Crystal	Symmetry	Case	Theory	Remark	Energy of adsorption of NH<sub>3</sub> (r²SCAN meta-GGA) [eV]
tungsten aluminum boride W<sub>2</sub>AlB<sub>2</sub>	P4/mbm	-	r²SCAN	−1.42 eV on another face	-1.17
stannite Cu<sub>2</sub>HgSnSe<sub>4</sub> (102) surface	-	-	r²SCAN	-	-1.16
manganese iron germanide Mn<sub>2</sub>FeGe<sub>3</sub>	Cmmm	(001) facet	r²SCAN	-	-0.16
indium gallium telluride InGaTe<sub>3</sub>	Cc	(010) facet	r²SCAN	-	-1.16